Computed values

When HfTiGe2C4 in P3m1 is calculated with r2SCAN, the calculated density is 6.547 g/cc, the nearest-neighbor distance averaged over all atoms is 2.025 angstrom, the lattice parameter a is 3.329 angstrom, the lattice parameter c is 11.09 angstrom and the avg. NN distance at the Ge site (4 neighbors) is 2.019 angstrom.

We ran PBEsol on Ba3SnTe4 in #221 and found that its calculated density is 5.444 g/cc, its nearest-neighbor distance averaged over all atoms is 3.411 angstrom, its lattice parameter a is 6.822 angstrom, its average bond length from Sn to its 6 closest atoms is 3.411 angstrom and its average bond length from Ba to its 6 closest atoms is 3.411 angstrom.